DFT results

formula  space group  theory  result
BNaS2 (01-12) surface  R-3c  r2SCAN meta-GGA  specific surface energy 0.2 J m⁻²
LiTiNbO5  Pnma  HSE06 hybrid DFT  calculated minimum direct band gap 4.44 eV
Ag2CdGeSe2Te2  C2  r2SCAN meta-GGA  mass density 5.76 g/cm^3; energy above the lowest-energy combination of other phases 19 meV atom⁻¹; cohesive energy per atom 2.82 eV per atom
C9La7Os4  C2/m  r2SCAN meta-GGA  incompressibility 108 GPa
In2TeSe  P-6m2  r²SCAN+rVV10  calculated minimum direct band gap 0.40 eV
Bi7InO32Sb8  C2  r2SCAN meta-GGA  mass density 7.96 g/cm^3; energy above the lowest-energy combination of other phases 31 meV atom⁻¹; cohesive energy per atom 4.18 eV per atom
GeMgO6Te  R3  HSE06 hybrid DFT  calculated minimum direct band gap 5.01 eV; mass density 5.13 g/cm^3; energy above the lowest-energy combination of other phases 35 meV atom⁻¹
RbTa(PO4)2  C2/m  r2SCAN meta-GGA  calculated minimum direct band gap 4.06 eV
Ag3Ca4Li  Pmm2  r²SCAN+rVV10  net magnetic moment μ 0.0 Bohr magnetons per atom
Mn4Si2Y  Cmmm  r2SCAN meta-GGA  shear modulus of elasticity 80 GPa; Young's modulus E 188 GPa
CdGe2P4Zn  I-4  HSE06 hybrid DFT  calculated E_g 1.9 eV
CdMg2S4Zn  I-42m  G0W0 from r²SCAN (with r²SCAN's spin-orbit coupling added)  calculated lowest direct energy gap at the G0W0 level including spin–orbit interaction 4.10 eV; calculated offset of the smallest direct gap above the band gap in G0W0 with SOC 0.00 eV
Ga2Ge4Mn6Sc (10-11) surface  P-6m2  r2SCAN meta-GGA  specific surface energy 1.3 J m⁻²
SeTe3Zn4  P-43m  r²SCAN with spin-orbit coupling  r2SCAN VBM valley splitting 0.000 meV
Al36MnTi36Zr35  R-3m  r2SCAN meta-GGA  ΔE_f -0.4 eV per atom
CuIrZr4  I422  r2SCAN meta-GGA  mass density 8.82 g/cm^3; energy above the lowest-energy combination of other phases 20 meV atom⁻¹; cohesive energy per atom 6.06 eV per atom; electronic density of states at the Fermi level N(E_F) 1.04 per eV per atom